{"formula": "LiLa2ScS5", "sg": "Cmc21", "xc": "r2SCAN", "electron effective mass along a [m0]": 0.45, "c-axis electron effective mass [m0]": 0.50, "b-axis electron effective mass [m0]": 1.2}